Computed values

## Cs2AgBr7 (I4/mmm), on the lattice of Rb2AgBr7
DFT (r2SCAN) results
remark: doubtful
hole mass (harmonic mean over directions): 0.398 m_e

## Zr2N2Te (#71), +1% biaxial strain parallel to (001)
DFT (PBEsol) results
remark: doubtful: the gap is so narrow that the bands may be inverted
hole mass (harmonic mean over directions): 0.686 m_e